DFT results

When thallium(I) orthovanadate in Imm2 is calculated with r²SCAN, the m*<sub>DOS</sub> (electrons) is 3.2 m₀, the CB effective density of states at room temperature is 1.4e+20 cm⁻³, the energy separation to the next conduction band is 0.28 eV, the effective mass of holes is 1.0 m₀, the hole density-of-states effective mass is 1.7 m₀ and the N<sub>v</sub> at room temperature is 5.6e+19 cm⁻³. We ran r²SCAN+rVV10 on C<sub>6</sub>H<sub>3</sub>KN<sub>8</sub>O<sub>9</sub> in P-1 and found that its m*<sub>DOS</sub> (electrons) is 7.2 m₀, its CB effective density of states at room temperature is 4.9e+20 cm⁻³, its energy separation to the next conduction band is 0.01 eV, its effective mass of holes is 8.7 m₀, its hole density-of-states effective mass is 9.4 m₀ and its N<sub>v</sub> at room temperature is 7.3e+20 cm⁻³. We ran r²SCAN+rVV10 on Na6InBr8 in Fm-3m and found that its m*<sub>DOS</sub> (electrons) is 0.92 m₀, its CB effective density of states at room temperature is 2.2e+19 cm⁻³, its ΔE to next CB (same spin) is 2.60 eV, its effective mass of holes is 2.1 m₀, its hole density-of-states effective mass is 2.7 m₀ and its N<sub>v</sub> at room temperature is 1.1e+20 cm⁻³. When CdCu<sub>2</sub>GeTe<sub>2</sub>S<sub>2</sub> in Fmm2 is calculated with r²SCAN, the m*<sub>DOS</sub> (electrons) is 0.22 m₀, the CB effective density of states at room temperature is 2.6e+18 cm⁻³, the energy separation to the next conduction band is 1.44 eV, the effective mass of holes is 0.52 m₀, the hole density-of-states effective mass is 1.1 m₀ and the N<sub>v</sub> at room temperature is 2.9e+19 cm⁻³.